AlN(0001), with NH2 on three in four of the top Al atoms and NH3 on the rest, carrying the product of N-H* + MoCp2H2 → N-MoH2(C5H5)* + CpH, reaction MoH2(C5H5)* + H2 → MoH3* + CpH, 1.00 nm² cell, gas at 10 Pa
functional: transition-state theory on rev-vdW-DF2//r²SCAN+rVV10
remark: not checked against measurements; the polar slab has an unscreened field; the precursor's own reaction is doubtful
activation energy from the local Arrhenius slope for gaseous product desorption at 250 °C: 2.44 eV
log10 of the desorption rate constant of the gaseous product in s⁻¹ at 250 °C: -4.3

amorphous SiO2 with 4.1 OH per nm², reaction [C8H17O3P]H* + MoO2Cl2 → [C8H17O3P]MoO2Cl* + HCl at a full inhibitor layer of octylphosphonic acid (bound by OctPO3H2 + OH* → PC8H18O3* + H2O; 4.1 per nm²), 1.45 nm² cell, gas at 10 Pa
functional: transition-state theory on ωB97M-V//r²SCAN+rVV10
remark: not checked against measurements; a chelated product may be lower; one patch of a glass that a learned potential made; the separated products may be too high; the slab has a lower form; with estimated vibrations
activation energy from the local Arrhenius slope for gaseous product desorption at 400 °C: 0.65 eV
log10 of the desorption rate constant of the gaseous product in s⁻¹ at 400 °C: 11.1